HISS predicts that interstitial oxygen close to the interface between Al2O3 and GaN(0001) (0.0 Å into the GaN from interface 2, the N face, (000-1), of GaN against Al2O3, bonded to 3 Ga at charge +2, bonded to 3 Al at charge -2, Fermi level at the VBM of GaN, against O2 molecules) (remark: one site in one model; not checked against measurements) has a formation energy, charge state 0 of 0.50 eV.

r2SCAN+rVV10 predicts that cation-codoped polar orthorhombic ZrO2 containing Ga (3.12% of cation sites) and V (3.12% of cation sites) (stress-free, one quasi-random Zr30GaVO64 cell, uniform polarization reversal with oxygen crossing the cation planes, through Pbcm) has a volume per cation site (TS) of 32.77 Å^3 and a calculated bandgap energy (at the transition state) of 2.10 eV.

DFT-HSE06 predicts that O interstitial near the interfaces of HfO2 on SiO2 on Si(110) (1.6 Å into the amorphous HfO2 from interface 3, the second interface of SiO2 with HfO2, bonded to 2 Hf + 1 O at charge 0, bonded to 3 Hf at charge -2) (remark: one site in one model; a metastable level; its depth differs with its charge; this method missed its lab check) has a 0/-1 CTL with respect to the VBM of Si of 0.04 eV, a distance of the (0/-1) trap level below EC of Si of 1.08 eV, a trap energy ET − EV for the 0/-1 transition, with respect to the a-HfO2 valence band of 2.68 eV, a trap depth below the conduction band of amorphous HfO2, 0/-1 transition of 2.88 eV, a trap energy ET − EV for the 0/-1 transition, with respect to the a-SiO2 valence band of 3.29 eV and a trap depth below the conduction band of amorphous SiO2, 0/-1 transition of 4.19 eV.

HSE06-D3(BJ)//r2SCAN+rVV10 predicts that the reaction GaCl3(PEt3)2* + 3 H* (on O) → Ga vacancy holding 3 H + GaCl3(PEt3)2(g) at a top Ga atom (originally bonded to 3 O) on bare (010) surface of β-Ga2O3 (1.37 nm² cell) (remark: not checked against measurements; a state may be metastable; crowded by its periodic images; the surface is metastable, as it has a lower form) has an energy change on desorption of the etch product of 3.22 eV.